First-principles data

YZnGe (space group P63/mmc), (10-14) surface by r2SCAN+rVV10 -> E_vac − E_F 4.02 eV
NaCl-type PaC, (100) surface by r2SCAN+rVV10 -> E_vac − E_F 2.15 eV
orthorhombic lutetium zirconium nitride LuZr2N3 (space group Immm), (103) surface by r²SCAN -> E_vac − E_F 1.91 eV
orthorhombic hafnium titanium nitride Hf2TiN (space group Cmmm), (110) surface by r²SCAN -> E_vac − E_F 3.91 eV
Y3Rh4Hg (space group R-3m), (10-10) surface by PBEsol -> E_vac − E_F 3.54 eV
Tm2In3 (space group P4/m), (310) surface by r²SCAN -> E_vac − E_F 3.62 eV
orthorhombic Sc-Ni-Sn compound ScNiSn (space group Pnma), (201) surface, no spin by r²SCAN -> E_vac − E_F 3.89 eV
TiSCl (space group Pmmn), (001) surface by r2SCAN+rVV10 -> E_vac − E_F 5.55 eV
orthorhombic niobium chromium silicide Nb4Cr2Si5 (space group Ibam), (001) surface by r²SCAN -> E_vac − E_F 3.91 eV
tetragonal Ru-Al compound RuAl3 (space group P4_2/mnm), (111) surface by r²SCAN -> E_vac − E_F 4.35 eV
Sc5SbTe5 (space group C2/m), (101) surface by r²SCAN -> E_vac − E_F 3.82 eV
orthorhombic Ca-Ni-Sn compound CaNiSn3 (space group Cmmm), (110) surface, no spin by r²SCAN -> E_vac − E_F 4.26 eV
CaRhP (space group P213), (210) surface by r²SCAN -> E_vac − E_F 3.76 eV
monoclinic titanium vanadium carbide Ti5VC3 (space group C2/m), (001) surface by r²SCAN -> E_vac − E_F 4.55 eV
monoclinic La-U-Tc compound La2UTc2 (space group C2/c), (111) surface by r2SCAN+rVV10 -> E_vac − E_F 2.87 eV
orthorhombic indium tantalum selenide InTa2Se4 (space group Imm2), (010) surface by r2SCAN+rVV10 -> E_vac − E_F 4.12 eV